Computed values

SrCuBi (P-6m2), (11-20)-oriented surface, 18.2 Å slab
functional: TM
remark: doubtful: it includes the strain energy of another functional's geometry
surface energy: 0.84 J/m2

rutile-type palladium(II) fluoride (P4_2/mnm), (001)-oriented surface, 6.9 Å slab
functional: DFT-PBEsol
surface energy: 0.62 J/m2

Sc5GaN6 (C2/m), (010)-oriented surface, 14.1 Å slab
functional: DFT (r2SCAN)
surface energy: 2.83 J/m2

InAl2P2As (Cm), (010)-oriented surface, 4.0 Å slab
functional: PET-OMat-S (machine-learned potential)
surface energy: 0.58 J/m2

Ru2CoAl3 (P4/mmm), (101)-oriented surface, 5.6 Å slab
functional: HISS
remark: doubtful: it includes the strain energy of another functional's geometry
surface energy: 2.99 J/m2

CdZn2O3 (I-4m2), (100) surface, 5.0 Å film
functional: DFT-PBEsol
surface energy: 0.98 J/m2

Hg2SeTe (Pmn2_1), (110)-oriented surface, 12.0 Å slab
functional: DFT (r2SCAN)
surface energy: 0.20 J/m2

PdIn (P213), (001) surface, 5.2 Å film
functional: CHGNet 0.3.0 (machine-learned potential)
surface energy: 0.31 J/m2

MnFe3Co (Imm2), (010)-oriented surface, 3.5 Å slab
functional: DFT (r2SCAN)
remark: doubtful: it includes the strain energy of another functional's geometry
surface energy: 1.60 J/m2

Sc4RhPd3 (P4/mmm), (110) surface, 11.3 Å film
functional: mBEEF
remark: doubtful: it includes the strain energy of another functional's geometry
surface energy: 1.31 J/m2

SnPtO4 (Cmmm), (100)-oriented surface, 16.3 Å slab
functional: DFT (r2SCAN)
surface energy: 1.76 J/m2

Ge2Bi2Se5 (Cm), (010)-oriented surface, 5.7 Å slab
functional: r2SCAN+rVV10
remark: doubtful: it includes the strain energy of another functional's geometry
surface energy: 0.22 J/m2

Mg7Pd2Ag (P3m1), (11-20)-oriented surface, 6.9 Å slab
functional: DFT (r2SCAN)
remark: doubtful: the cell's symmetry or starting geometry may have kept it from a lower structure
surface energy: 0.85 J/m2

RuAgCu2 (P3m1), (11-20) surface, 5.3 Å film
functional: PET-OMat-S (machine-learned potential)
surface energy: 1.42 J/m2

CoNi3 (P4/mmm), (110)-oriented surface, 3.5 Å slab
functional: vdW-DF2
remark: doubtful: it includes the strain energy of another functional's geometry
surface energy: 2.05 J/m2

Rh5CuAl4 (P4/mmm), (110)-oriented surface, 8.4 Å slab
functional: HISS
remark: doubtful: it includes the strain energy of another functional's geometry
surface energy: 2.29 J/m2

Ag2PbMnCl6 (R-3), (11-20)-oriented surface, 13.3 Å slab
functional: DFT (r2SCAN)
surface energy: 0.22 J/m2

In2AlN3 (I-4m2), (100)-oriented surface, 10.1 Å slab
functional: PET-MAD-S 1.6 (machine-learned potential)
surface energy: 1.70 J/m2

Ag2HgGeSe4 (I-42m), (100)-oriented surface, 11.8 Å slab
functional: DFT-PBEsol
surface energy: 0.39 J/m2

Pd7CuAs2 (I4/mmm), (100)-oriented surface, 5.9 Å slab
functional: DFT (r2SCAN)
surface energy: 1.22 J/m2

Fr2Te3 (Cmc2_1), (110)-oriented surface, 6.9 Å slab
functional: hybrid DFT (HSE06)
surface energy: 0.10 J/m2

Zn5SeTe4 (Cm), (010)-oriented surface, 6.4 Å slab
functional: BEEF-vdW
remark: doubtful: it includes the strain energy of another functional's geometry
surface energy: 0.30 J/m2

Rb2OsF6 (Fm-3m), (111)-oriented surface, 14.9 Å slab
functional: r2SCAN+D3(BJ)-ATM
remark: doubtful: the cells may be in different spin or electronic states, so their differences needn't come from the stated change
surface energy: 0.08 J/m2

Ti5Si (R32), (10-10)-oriented surface, 7.2 Å slab
functional: BEEF-vdW
remark: doubtful: it includes the strain energy of another functional's geometry
surface energy: 2.08 J/m2